First-principles data

[PBE] IrTiSi₂(110) surface [Pmc2₁, #26], film thickness 8.9 Å (remark: doubtful: it includes the strain energy of another functional's geometry): surface formation energy = 0.9 J m⁻²
[PBEsol] CuLaO₃(11-20) surface [R-3c, #167], film thickness 8.2 Å: surface formation energy = 1.0 J m⁻²
[PBE] CoZrH₃(100) surface [Cmcm, #63], film thickness 3.5 Å: surface formation energy = 1.5 J m⁻²
[PBEsol] AgCoSb₂(10-10) surface [P-3m1, #164], film thickness 13.9 Å (remark: doubtful: it includes the strain energy of another functional's geometry): surface formation energy = 1.0 J m⁻²
[PBE] rhombohedral GeSe [R3m], (11-20) surface, 11.7 Å film (remark: doubtful: it includes the strain energy of another functional's geometry): surface formation energy = 0.3 J m⁻²
[PET-OMat-S (machine-learned potential)] ordered CdS₀.₅Se₀.₅(11-20) surface [P3m1, #156], film thickness 6.4 Å: surface formation energy = 0.3 J m⁻²
[PBE] TiGeCSi(11-20) surface [P3m1, #156], film thickness 5.4 Å (remark: doubtful: it includes the strain energy of another functional's geometry): surface formation energy = 1.1 J m⁻²
[PBE] AgLi(10-10) surface [P6₃/mmc, #194], film thickness 10.2 Å: surface formation energy = 0.7 J m⁻²
[PBE] B1 CaSe(001) surface, film thickness 11.9 Å: surface formation energy = 0.4 J m⁻²
[PET-OMAD-S (machine-learned potential)] GaAlPSb [P3m1], (11-20) surface, 8.3 Å film: surface formation energy = 0.5 J m⁻²
[r2SCAN] C54 TiGe2 [Fddd], (100) surface, 5.0 Å film (remark: doubtful: it includes the strain energy of another functional's geometry): surface formation energy = 1.5 J m⁻²
[LDA] NiCoFe₂(110) surface [P4/mmm, #123], film thickness 6.0 Å: surface formation energy = 2.5 J m⁻²
[LDA] Heusler TiCo2Sn [Fm-3m], (110) surface, 4.2 Å film (remark: doubtful: it includes the strain energy of another functional's geometry): surface formation energy = 1.8 J m⁻²
[PBE] CdSnPAs [R3m], (11-20) surface, 4.2 Å film (remark: doubtful: it includes the strain energy of another functional's geometry): surface formation energy = 0.3 J m⁻²
[MACE-MPA-0 (machine-learned potential)] Sn₂AuCoHf₂(11-20) surface [R3m, #160], film thickness 8.8 Å: surface formation energy = 1.5 J m⁻²
[LDA] ordered Mg₀.₅Cd₀.₅Te(11-20) surface [P3m1, #156], film thickness 9.3 Å (remark: doubtful: it includes the strain energy of another functional's geometry): surface formation energy = 0.4 J m⁻²
[PBEsol] Zn₃S₂Se(11-20) surface [R3m, #160], film thickness 5.8 Å: surface formation energy = 0.5 J m⁻²
[PBE] AuPdZn2 [Fm-3m], (110) surface, 6.6 Å film: surface formation energy = 0.9 J m⁻²
[LDA] tetragonal HgCu₂I₄(101) surface, film thickness 11.1 Å (remark: doubtful: it includes the strain energy of another functional's geometry): surface formation energy = 0.2 J m⁻²
[PBE] WTaN₂(11-20) surface [P-6m2, #187], film thickness 7.3 Å: surface formation energy = 2.1 J m⁻²
[PBE] MoFeP [Pnma], (010) surface, 5.5 Å film (remark: doubtful: it includes the strain energy of another functional's geometry): surface formation energy = 2.8 J m⁻²
[PBEsol] AgKTe(100) surface [P4/nmm, #129], film thickness 7.1 Å: surface formation energy = 0.3 J m⁻²
[SevenNet-0 (machine-learned potential)] FeNi(10-10) surface [R-3m, #166], film thickness 4.3 Å: surface formation energy = 2.1 J m⁻²
[PBE] tetragonal WSi₂(100) surface [I4/mmm, #139], film thickness 6.5 Å: surface formation energy = 2.7 J m⁻²